First-principles data

Task: estimate the DFT (r2SCAN) result for cubic perovskite CsCdF₃(210) (terminated by F (out of CdF₂) over Cs (out of CsF) and CdF₂, from the bulk band edges).
Answer: ionisation energy 7.13 eV